DFT results

germanium diiodide in Pnma was studied in r2SCAN+rVV10, where its D_calc equals 5.00 g cm⁻³, its energy above the convex hull of competing phases equals 25 meV atom⁻¹ and its E_coh equals 2.61 eV per atom. Experiment gives GeI2 (P-3m1) a cohesive energy of 2.31 eV per atom (heats of formation).

Within r2SCAN+rVV10, Zn2PoO3Cl2 in Pnma is found to have a D_calc of 5.45 g cm⁻³, an energy above the convex hull of competing phases of 51 meV atom⁻¹ and an E_coh of 3.46 eV per atom.

Within r2SCAN+rVV10, calcium monohydride in P4/nmm is found to have a D_calc of 1.64 g cm⁻³, an energy above the convex hull of competing phases of 27 meV atom⁻¹, an E_coh of 2.78 eV per atom and a Fermi-level density of states of 0.46 per eV per atom.

Within rev-vdW-DF2, CsSb4O6I in P6/mmm is found to have a D_calc of 4.91 g cm⁻³.

La2CF in R-3m was studied in r2SCAN, where its D_calc equals 5.74 g cm⁻³, its E_coh equals 5.74 eV per atom and its Fermi-level density of states equals 0.39 per eV per atom.

NaPd4InSi in P4/mmm was studied in PBEsol, where its D_calc equals 8.79 g cm⁻³ and its Fermi-level density of states equals 0.23 per eV per atom.

Hf2AlB2 in P-6m2 was studied in r2SCAN, where its D_calc equals 9.68 g cm⁻³, its energy above the convex hull of competing phases equals 49 meV atom⁻¹, its E_coh equals 6.52 eV per atom and its Fermi-level density of states equals 0.26 per eV per atom.

Within PBE, Rb3AuBi4 in P-4m2 is found to have a D_calc of 6.48 g cm⁻³, an energy above the convex hull of competing phases of 84 meV atom⁻¹, an E_coh of 2.18 eV per atom and a Fermi-level density of states of 0.36 per eV per atom.

CaZn2Si2 in I4/mmm was studied in r2SCAN, where its D_calc equals 4.22 g cm⁻³, its E_coh equals 3.21 eV per atom and its Fermi-level density of states equals 0.149 per eV per atom.

Within r2SCAN, BaPt in P63/mmc is found to have a D_calc of 7.20 g cm⁻³, an E_coh of 4.62 eV per atom and a Fermi-level density of states of 0.732 per eV per atom.

KI2O5F in Pc was studied in r2SCAN, where its D_calc equals 3.86 g cm⁻³, its energy above the convex hull of competing phases equals 19 meV atom⁻¹ and its E_coh equals 2.92 eV per atom.

Within r2SCAN, Zr3Rh2 in P63mc is found to have a D_calc of 8.26 g cm⁻³, an E_coh of 6.23 eV per atom and a Fermi-level density of states of 1.011 per eV per atom.

BaMgHF3 in Cmc21 was studied in r2SCAN+rVV10, where its D_calc equals 4.39 g cm⁻³, its energy above the convex hull of competing phases equals 25 meV atom⁻¹ and its E_coh equals 4.67 eV per atom.

Within r2SCAN, CaY4Ge3 in P-31m is found to have a D_calc of 4.99 g cm⁻³, an energy above the convex hull of competing phases of 8 meV atom⁻¹, an E_coh of 4.67 eV per atom and a Fermi-level density of states of 0.17 per eV per atom.

Within PBEsol, YRu2As2 in I4/mmm is found to have a D_calc of 8.55 g cm⁻³ and a Fermi-level density of states of 0.45 per eV per atom.

Within r2SCAN+rVV10, Pt2TiS6 in P-31m is found to have a D_calc of 5.98 g cm⁻³, an energy above the convex hull of competing phases of 38 meV atom⁻¹ and an E_coh of 4.72 eV per atom.

Ba5SrC12O12N12 in R3 was studied in r2SCAN+rVV10, where its D_calc equals 3.74 g cm⁻³, its energy above the convex hull of competing phases equals 9 meV atom⁻¹ and its E_coh equals 6.10 eV per atom.

Within r2SCAN, Sc3Tc in Fm-3m is found to have a D_calc of 4.93 g cm⁻³, an energy above the convex hull of competing phases of 170 meV atom⁻¹, an E_coh of 4.59 eV per atom and a Fermi-level density of states of 1.29 per eV per atom.

Within r2SCAN, cubic calcium stannate is found to have a D_calc of 5.30 g cm⁻³ and an E_coh of 5.10 eV per atom. Measurements on CaSnO3 (perovskite type, Pnma) find a density of 5.572 g/cm³ (X-ray cell volume).

Lu2PtZn in Fm-3m was studied in r2SCAN, where its D_calc equals 12.62 g cm⁻³, its energy above the convex hull of competing phases equals 14 meV atom⁻¹, its E_coh equals 4.84 eV per atom and its Fermi-level density of states equals 0.41 per eV per atom.

LiBa4Ta3O12 in R3m was studied in r2SCAN, where its D_calc equals 7.66 g cm⁻³, its energy above the convex hull of competing phases equals 44 meV atom⁻¹ and its E_coh equals 6.59 eV per atom.

Within r2SCAN, Cs3GaWO6 in P1 is found to have a D_calc of 4.66 g cm⁻³, an energy above the convex hull of competing phases of 50 meV atom⁻¹ and an E_coh of 4.91 eV per atom.

NaAl(CN2)2 in C2/m was studied in r2SCAN+rVV10, where its D_calc equals 2.46 g cm⁻³ and its E_coh equals 5.54 eV per atom.

Within r2SCAN, CoAsO4 in Cmmm is found to have a D_calc of 6.17 g cm⁻³ and an E_coh of 4.42 eV per atom.

YOsH6 in I-4m2 was studied in r2SCAN, where its D_calc equals 5.68 g cm⁻³, its energy above the convex hull of competing phases equals 186 meV atom⁻¹, its E_coh equals 3.53 eV per atom and its Fermi-level density of states equals 0.03 per eV per atom.

CsLaSnSe4 in P21 was studied in r2SCAN+rVV10, where its D_calc equals 4.94 g cm⁻³, its energy above the convex hull of competing phases equals -2 meV atom⁻¹ and its E_coh equals 4.18 eV per atom.

Within r2SCAN, K(NO2)(SO4) in P3 is found to have a D_calc of 2.50 g cm⁻³, an energy above the convex hull of competing phases of 146 meV atom⁻¹ and an E_coh of 3.84 eV per atom.

Na3LiW2O8 in P1 was studied in r2SCAN, where its D_calc equals 5.49 g cm⁻³, its energy above the convex hull of competing phases equals 37 meV atom⁻¹ and its E_coh equals 5.43 eV per atom.

TaO2(CNO) in P4mm was studied in r2SCAN+rVV10, where its D_calc equals 4.27 g cm⁻³ and its E_coh equals 6.14 eV per atom.

cesium hexachlorogermanate in Fm-3m was studied in r2SCAN+rVV10, where its D_calc equals 3.50 g cm⁻³, its energy above the convex hull of competing phases equals -62 meV atom⁻¹ and its E_coh equals 3.24 eV per atom. When it is measured, the density is 3.45 g/cm³ ((NH4)2PtCl6 type, single crystal).

BiCd2VO6 in Cmc21 was studied in r2SCAN, where its D_calc equals 6.87 g cm⁻³, its energy above the convex hull of competing phases equals -5 meV atom⁻¹ and its E_coh equals 4.42 eV per atom.

ScGa2AsO6 in P-3 was studied in r2SCAN+D4, where its D_calc equals 4.97 g cm⁻³ and its energy above the convex hull of competing phases equals 61 meV atom⁻¹.